DFT results

formula; space group; system; functional; specific surface energy [J/m²]
lautite (CuAsS); Pnma; (100) surface, 22.3 Å film; LDA; 0.6